Computed values

We ran GGA-PBE on Sn3Si7 [R3m] (-2% (0001) biaxial strain) and found that its calculated Eg is 0.00 eV.

We ran rev-vdW-DF2 on W4PBr [P4mm] (at the lattice parameters of W4PI) and found that its DOS near EF (about ±0.2 eV) is 0.673 states/eV per atom.

We ran GGA-PBEsol on Rb2Pd3Se4 [Fddd] and found that its atomic volume is 26.3 Å^3/atom.

When Cd2ZnS2Se [Imm2] (-3.6% uniaxial strain along [010]) is calculated with PET-MAD-S 1.6+D3(BJ) (machine-learned potential), the atomic volume is 23.7 Å^3/atom.

We ran HSEsol on Sc3In2Al3N8 [Cm] (Cm configuration, 50% heteroatomic pairs) and found that its calculated Eg^dir is 2.824 eV.

We ran GGA-PBEsol on HfTi3O8 [Cm] and found that its minimum distance from Ti to its nearest neighbors is 1.737 Å and its maximum distance from Ti to its first-shell neighbors is 2.259 Å.

We ran SevenNet-0 (machine-learned potential) on Mg2SnGeO6 [R3] (at 4 GPa) and found that its atomic volume is 10.6 Å^3/atom.

We ran r²SCAN on In5GaN6 [P3m1] (ε_[11-20] = -3%, uniaxial) and found that its mean transverse strain ε_trans is 0.886 %.

We ran PET-OMAD-S (machine-learned potential) on Al2B2N3P [Amm2] and found that its E_f is -0.52 eV per atom.

When CaSrTi2O6 [P4mm] (+3% biaxial strain in the (001) plane, other dimensions held) is calculated with MACE-MPA-0 (machine-learned potential), the total energy per atom referenced to zero strain is 24.80 meV/atom and the ⟨σ∥⟩ (tension positive) is 10.00 GPa.

When wurtzite SiGe ([11-20] axis strained by +2.4%, remaining dimensions unchanged) is calculated with GFN1-xTB (tight binding), the total energy per atom referenced to zero strain is 5.231 meV/atom and the σ_uniaxial (tensile > 0) is 2.949 GPa.

When an isolated sheet of diphosphorus triselenide is calculated with GGA-PBEsol, the harmonic average of the effective mass of holes over crystal directions is 0.645 m_e.

When HfZrTi2O8 [P2] is calculated with r²SCAN (remark: doubtful: it includes the strain energy of another functional's geometry), the E_f is -3.56 eV per atom.

When PbSnSSe [Pmm2] is calculated with GGA-PBEsol, the cell length a is 4.183 Å, the unit cell dimension b is 5.925 Å, the unit cell dimension c is 4.284 Å, the crystallographic density Dx is 6.834 g/cm³, the mean nearest-neighbour distance is 2.861 Å and the minimum distance from S to its nearest neighbors is 2.755 Å.

We ran DFT-LDA on an isolated sheet of CdSnCl6 and found that its ionisation energy is 8.14 eV.

When Au3NbSe4 [P-43m] is calculated with PBE+D3(BJ)-ATM (remark: doubtful), the average high-frequency dielectric constant is 8.995.